- F⁺ fragment ion production via e⁻ + ZrFCl3 → ZrCl3 + F⁺ + 2e⁻ in the gas phase: ωB97M-V//ωB97X-D3(BJ) (remark: not checked against measurements) thermochemical threshold energy at 0 K 23.91 eV
- bare TiN(100) surface, reaction Mo(cht)(CO)3 → Mo(cht)(CO)2* + CO* (Mo(cht)(CO)3 = tricarbonyl(cycloheptatriene)molybdenum) at a full inhibitor layer of acetic acid (bound by AcOH → C2H3O2* + ½ H2; 5.6 per nm²), less one molecule per cell,, 1.78 nm² cell, gas at 10 Pa: transition-state theory on optB88-vdW//r2SCAN+rVV10 (remark: not checked against measurements; a higher saddle may lie on the way; from a constrained structure, not a true saddle; its electronic state is in doubt; the product can fall back, so it assumes a further step that takes 1 s; with estimated vibrations) log10 of the net rate per site in s⁻¹, ignoring competing reactions (150 °C) -11.7, log10 of the net rate per site in s⁻¹, ignoring competing reactions (250 °C) -12.3, log10 of the net rate per site in s⁻¹, ignoring competing reactions (350 °C) -12.8
- Si (silicon), chlorine at an interstitial site complexed with a lattice vacancy, in its lowest form at each charge: HSE06 hybrid DFT (remark: the spin is unsure; a charge isn't stable at this strain) transition level above the valence band top at -2% biaxial strain in the (001) plane in the most favourable orientation (+2/+1) -0.005 eV, transition level above the valence band top at +2% biaxial strain in the (001) plane in the most favourable orientation (+2/+1) -0.022 eV
- P42/nmc tetragonal HfO2 containing 6.25% titanium on the metal sites, clamped to the polar phase's (111) plane at +2% biaxial strain, in its own lowest orientation, one quasi-random Hf30Ti2O64 cell: HSE06 on r2SCAN+rVV10 geometries (remark: not checked against measurements; the tetragonal cell is distorted, and is tetragonal only on average) highest filled level relative to the polar Pca21 film's (aligned at the anions) -0.06 eV, lowest empty level relative to the polar Pca21 film's (aligned at the anions) 0.26 eV
- (101) face of α-cristobalite (SiO2) bearing 4.9 single silanols (≡Si–OH) per square nanometre, reaction O-H* + Si2H6 → O-SiH2(SiH3)* + H2 (first ligand exchange), 1.63 nm² cell: transition-state theory on HSE06-D3(BJ)//r2SCAN+rVV10 with a CCSD(T) cluster correction (remark: r2SCAN+rVV10 missed its lab check on barriers) log10 of the rate constant of crossing the barrier in s⁻¹ (from the adsorbed state, 300 °C) -4.1, log10 of the rate constant of crossing the barrier in s⁻¹ (from the adsorbed state, 400 °C) -1.8
- rock salt-type Ga0.75Sc0.25N:Y (8.33% of cations), stress-free, one quasi-random Ga32Sc12Y4N48 cell: HSE06 on r2SCAN+rVV10 geometries (remark: the same calculation in r2SCAN+rVV10 missed its lab check) energy relative to the wurtzite phase 451.9 meV per formula unit
- W(110) with 3.5 F/nm² on the terrace, etch step *WO2 + *F → WO2F(g) (the W is an adatom, and takes F from the terrace), 1.13 nm² cell: r2SCAN+rVV10 Bader charge of the reacting F atom at the transition state -0.72 e
- bare Ru(0001), Cl atom (in Cl2Ti; bonded to Ti, and to Ru of the surface; one of 2 alike) of the adsorbed product of the step TiCl3* → TiCl2* + Cl* (earlier: TiCl4 dissociates at its bond to Cl), coverage 0.99 per nm²: r2SCAN ΔSCF on r2SCAN+rVV10 geometries (remark: not checked against measurements; the product may have lower forms) core-level Cl 2p3/2 binding-energy shift (relative to Cl bonded to Ti in gaseous TiCl4, after adding the adsorbate-free surface's work function) -2.32 eV, initial-state part of the Cl 2p3/2 shift (relative to Cl bonded to Ti in gaseous TiCl4, after adding the adsorbate-free surface's work function) 0.05 eV, final-state (screening) part of the Cl 2p3/2 shift (relative to Cl bonded to Ti in gaseous TiCl4, after adding the adsorbate-free surface's work function) -2.37 eV
- SiC in P63mc, Ti on Si's site at the C core of the basal 90° Shockley partial, 4H polytype, Burgers vector 1/3⟨1-100⟩, line along ⟨11-20⟩, glide plane (0001), core structure: glide set, with the double-period reconstruction, one defect per 12.3 Å of line: dielectric-dependent r2SCAN hybrid on r2SCAN geometries (remark: the same calculation in r2SCAN missed its lab check in Si) binding energy to the dislocation (positive if they attract, charge 0) 0.75 eV
- bare Mo(110), ordered monolayer of the sulfonic acid C12H26O3S (R-SO3H → RSO3* + ½ H2, R = dodecyl), 3.58 molecules per nm², 1 per cell: r2SCAN+rVV10 on rev-vdW-DF2 geometries (remark: this kind of calculation missed its lab check; such changes were mostly too negative) change in work function on coating -2.84 eV
- Al/Co-terminated CoAl(110) with adsorbed HCHO: rev-vdW-DF2 zero-point energy change on adsorption 0.04 eV, net Bader charge on the adsorbate -1.02 e, work function change on adsorption (one adsorbate per 0.91 nm²) -0.28 eV, highest harmonic wavenumber of the adsorbate 2948 cm-1
- polar orthorhombic (Pca21) ZrO2 with Lu on 6.25% of the cation sites and compensating vacancies on 1.56% of the O sites, (111) film at 0% biaxial strain, one quasi-random Zr30Lu2O63 cell: HSE06 on r2SCAN+rVV10 geometries (remark: not checked against measurements) calculated band gap (counting any defect levels) 4.8 eV
- S at the Σ5 (210)[001] symmetric tilt grain boundary in fcc Ir, substituting for Ir, 1.21 solute atoms per nm²: PBEsol + SOC + Landauer transport (remark: the same calculation in r2SCAN missed its lab check on pure metals' clean boundaries; may not be converged) specific resistance added to the clean boundary's 0.088 fΩ m², specific resistance 0.584 fΩ m², mean electron reflection probability 53.3 %, Landauer conductance per area 0.9128 ×10¹⁵ S/m²
- Ge(001)-(2×1):H surface, apart from the reacting sites, reaction BH3(g) → BH2* + H* (dissociative adsorption) at the two atoms of one dimer (bare Ge and bare Ge), 2.56 nm² cell: HSE06-D3(BJ)//r2SCAN+rVV10 with a ωB97M-V cluster correction (remark: not checked against measurements; other bonds change too) reaction energy (from the separated reactants to the product) -1.63 eV
- BaNb7O9 in P4/mmm, r2SCAN structure: r2SCAN + Boltzmann transport with a constant mean free path (remark: this method missed its lab check; the bands' parts of the mean Hall coefficient nearly cancel, so unequal scattering could change even its sign; so anisotropic that a polycrystal's value can lie far from the mean) ordinary weak-field Hall coefficient at 295 K (negative if electron-like) (field along a) 5.37 ×10⁻¹⁰ m³/C, ordinary weak-field Hall coefficient at 295 K (negative if electron-like) (field along c) -6.10 ×10⁻¹⁰ m³/C, ordinary weak-field Hall coefficient at 295 K (negative if electron-like) (averaged over directions) 1.55 ×10⁻¹⁰ m³/C
- gas-phase reaction ZnH(SiMe3) → ZnH + SiMe3: r2SCAN-D4//PBE0-D3(BJ) bond dissociation enthalpy at 298 K 261.2 kJ/mol
- Ni in place of one Si atom 0.3 Å below the Ni/Si-terminated NiSi(111) surface, axes b < a < c, Ni relaxes off the site: r2SCAN+rVV10 on rescaled rev-vdW-DF2 geometries (remark: the same calculation in rev-vdW-DF2 missed its lab check on pure metals) substitution energy (Ni taken from ferromagnetic solid Ni, Si returned to solid Si) 1.07 eV, segregation energy (from the like site 4.9 Å deep, negative if this site is favored) -0.51 eV
- gaseous iBu⁻, anion of: isobutyl radical: ωB97M-V//ωB97X-D3(BJ) ground-state spin multiplicity 1
- elementary step H2* + F* → HF* + H* on TaSi2(10-12) with Si termination: RPBE//rev-vdW-DF2 (remark: not checked against measurements) reaction energy (each species adsorbed separately) 0.73 eV
- β-silicon nitride, tantalum at an interstitial site, charge +2, spin 3/2, about S6 symmetry, nucleus: Ta with 6 N at 2.37 Å, part of the defect and with the most spin: PBEsol on HSE06 geometries (remark: transition-metal guests' couplings missed their lab check; the orbital term is left out, and may be large; the isotropic part lacks core polarization) axial ¹⁸¹Ta hyperfine coupling b (A∥ = a + 2b) 6.38 MHz
- gaseous SnCl4(NH3)⁻, doublet, anion of: amminetetrachlorotin: ωB97X-D3(BJ) zero-point energy 1.168 eV
- amorphous HfO2 on amorphous SiO2, Hf atom (bonded to 6 O at 1.92 to 2.28 Å; 2.9 Å from the defect's centre; 0.4 Å into the amorphous HfO2 from the interface) at interstitial H (charge +1; 2.1 Å into the amorphous SiO2 from the interface) in a stack: r2SCAN ΔSCF on HSE06 geometries (remark: atoms' shifts narrowly missed their lab check; one small model of the interface; the frozen core made Hf's shifts 21% too large in test molecules) core-level Hf 4f binding-energy shift (relative to the same atom without the defect) 0.69 eV
- transition state of the gas-phase oxidative addition Rh(acac)(cod) + H2 → RhH2(acac)(cod), singlet path; acac: acetylacetonate, cod: 1,5-cyclooctadiene: ωB97X-D3(BJ) magnitude of the imaginary frequency 856 cm-1, total Hirshfeld charge on the first reactant's atoms 0.07 e
- O vacancy occupied by two H in amorphous In-Ga-Zn oxide with In:Ga:Zn = 10:1:1: DD-PBE0 (remark: a learned potential made the glass; not checked against measurements; a larger cell would probably lower r2SCAN's barrier at most sites) standard deviation over sites of the lowest single-hop barrier (charge 0, from two H on metals to H2) 0.35 eV
- Re(0001) with 8.6 F/nm² on the terrace, etch step *ReO3 + *F → ReO3F(g) (the Re is an adatom, and takes F from the terrace), 1.05 nm² cell: r2SCAN+rVV10 (remark: other bonds change too) Bader charge of the reacting F atom at the transition state -0.67 e
- a shorted capacitor of tetragonal (P4mm) BaTiO3 (001) between Au(001) electrodes, 17 cation planes thick, ending in BaO, fcc Au strained to fit the film, abrupt single-domain model: TASK on r2SCAN+rVV10 geometries (remark: the same calculation in HSE06 missed its lab check) electron barrier (interface that the polarization points away from) 1.69 eV, electron barrier (interface that the polarization points toward) 1.14 eV, hole barrier (interface that the polarization points away from) 0.93 eV, hole barrier (interface that the polarization points toward) 1.47 eV
- substitutional Zr_Hf defect at the (100) 180° domain wall of Pca2_1 Hf0.5Zr0.5O2, with the tetragonal pattern kept and the polar layers in register, cations ordered in planes that alternate along c, charge 0, defect at (0, 0, 0) of the non-polar parent's cell, one defect per 51 Å² of wall: PBEsol on r2SCAN+rVV10 geometries (remark: not checked against measurements) size of its energy difference between the two domains 0.000 eV
- oxygen vacancy (V_O) in amorphous indium gallium oxide with In:Ga = 1:5, mean over 16 sites with 3 Ga around the O site: HSE06 hybrid DFT (remark: a learned potential made the glass; probably too shallow; leaves out levels buried in the valence band) filled Kohn-Sham defect level relative to the conduction band minimum (charge 0) -2.08 eV
- gas-phase EI fragmentation MoF6 + e⁻ → [MoF5]⁺ + F + 2e⁻: PBE0-D3(BJ)//ωB97X-D3(BJ) (remark: not checked against measurements) thermochemical threshold energy at 0 K 13.67 eV
- O substituting for one Si atom at a depth of 0.7 Å in Si/Ti-terminated TiSi(210), axes b < c < a, O relaxes off the site: r2SCAN+rVV10 on rescaled rev-vdW-DF2 geometries (remark: the same calculation in rev-vdW-DF2 missed its lab check on pure metals) substitution energy (O taken from gaseous H2O minus H2, Si returned to solid Si) 0.19 eV, segregation energy (from the like site 5.0 Å deep, negative if this site is favored) -0.40 eV
- BPd2 in Pnnm: r2SCAN + SOC + Boltzmann transport (remark: the same calculation in r2SCAN missed its lab check) electron mean free path at 295 K, as ρλ over the phonon-limited resistivity (along a) 12.5 nm, electron mean free path at 295 K, as ρλ over the phonon-limited resistivity (along b) 9.94 nm, electron mean free path at 295 K, as ρλ over the phonon-limited resistivity (along c) 9.68 nm, current-weighted electron mean free path at 295 K (along a) 13.5 nm, current-weighted electron mean free path at 295 K (along b) 10.9 nm, current-weighted electron mean free path at 295 K (along c) 10.8 nm
- F⁺ fragment ion production via e⁻ + InF2Cl → InFCl + F⁺ + 2e⁻ in the gas phase: B2GP-PLYP-D3(BJ)//ωB97X-D3(BJ) (remark: not checked against measurements) thermochemical threshold energy at 0 K 21.73 eV